## As4SeS (Pc), at 2 GPa
r2SCAN+D3(BJ) results
a: 6.311 angstrom
lattice parameter b: 10.50 angstrom
c lattice constant: 3.837 angstrom
ρ_calc: 5.426 g/cm3
nearest-neighbor distance averaged over all atoms: 2.354 angstrom
shortest S–X distance (X in the first shell): 2.230 angstrom

## Pt4MoW6Nb (Pm, #6), +1% (010) biaxial strain
PBEsol results
a: 4.787 angstrom
lattice parameter b: 4.441 angstrom
c lattice constant: 8.893 angstrom
ρ_calc: 18.20 g/cm3
nearest-neighbor distance averaged over all atoms: 2.693 angstrom
shortest Pt–X distance (X in the first shell): 2.655 angstrom

## Rb2TeO3 (C2/m), +2% biaxial strain in the (010) plane
PBEsol results
a: 11.86 angstrom
lattice parameter b: 6.361 angstrom
c lattice constant: 7.603 angstrom
ρ_calc: 4.037 g/cm3
nearest-neighbor distance averaged over all atoms: 2.210 angstrom
shortest O–X distance (X in the first shell): 1.873 angstrom

## ZrHf3S7Se (Cm, #8)
PBE+D3(BJ) results
a: 24.03 angstrom
lattice parameter b: 3.621 angstrom
c lattice constant: 6.268 angstrom
ρ_calc: 5.865 g/cm3
nearest-neighbor distance averaged over all atoms: 2.547 angstrom
lattice parameter β (conventional cell): 105.1 °

## Hf2CSi (R-3m, #166)
PBE results
a: 3.297 angstrom
c lattice constant: 19.92 angstrom
ρ_calc: 10.55 g/cm3
nearest-neighbor distance averaged over all atoms: 2.414 angstrom
shortest C–X distance (X in the first shell): 2.285 angstrom
longest C–neighbour distance in the first coordination sphere: 2.285 angstrom

## CuAl (P4/mmm, #123)
PBE results
a: 2.862 angstrom
c lattice constant: 3.288 angstrom
ρ_calc: 5.583 g/cm3
nearest-neighbor distance averaged over all atoms: 2.607 angstrom
shortest Cu–X distance (X in the first shell): 2.607 angstrom
longest Cu–neighbour distance in the first coordination sphere: 2.862 angstrom
experiment: CuAl (η, C2/m): density = 5.31 g/cm³

## CoLi2GeO4 (P2/m, #10), +2% [010] uniaxial strain
PBEsol results
a: 5.042 angstrom
lattice parameter b: 2.915 angstrom
c lattice constant: 5.158 angstrom
ρ_calc: 4.885 g/cm3
nearest-neighbor distance averaged over all atoms: 1.982 angstrom
shortest Ge–X distance (X in the first shell): 1.873 angstrom

## Sn3Cu6Ag6Sb (Pmm2, #25), -4.5% (001) biaxial strain
PBEsol results
a: 4.309 angstrom
lattice parameter b: 5.522 angstrom
c lattice constant: 10.75 angstrom
ρ_calc: 9.779 g/cm3
nearest-neighbor distance averaged over all atoms: 2.687 angstrom
shortest Ag–X distance (X in the first shell): 2.668 angstrom

## SnSi3C4 (P3m1), -1.5% biaxial strain in the (0001) plane
PBEsol results
a: 3.147 angstrom
c lattice constant: 10.59 angstrom
ρ_calc: 4.590 g/cm3
nearest-neighbor distance averaged over all atoms: 1.900 angstrom
shortest Si–X distance (X in the first shell): 1.845 angstrom
longest Si–neighbour distance in the first coordination sphere: 1.920 angstrom

## NbMo2ReS8 (P-6m2), -0.5% biaxial strain in the (0001) plane
PBE+D3(BJ) results
a: 3.187 angstrom
c lattice constant: 23.76 angstrom
ρ_calc: 5.781 g/cm3
nearest-neighbor distance averaged over all atoms: 2.410 angstrom
shortest Re–X distance (X in the first shell): 2.386 angstrom
longest Re–neighbour distance in the first coordination sphere: 2.386 angstrom

## Ga2BP3 (P3m1, #156)
r2SCAN results
a: 3.647 angstrom
c lattice constant: 9.033 angstrom
ρ_calc: 3.882 g/cm3
nearest-neighbor distance averaged over all atoms: 2.162 angstrom

## Ga2InPAs2 (P3m1, #156)
PBEsol results
a: 4.046 angstrom
c lattice constant: 9.981 angstrom
ρ_calc: 5.106 g/cm3
nearest-neighbor distance averaged over all atoms: 2.439 angstrom